Computed values

double perovskite PtZnLa2O6 was studied in hybrid DFT (HSE06), where its volume per atom equals 12.6 Å³ per atom.
AlTi15N16 (aluminum titanium nitride) in Im-3m was studied in DFT (r2SCAN), where its bulk elastic modulus equals 295 GPa.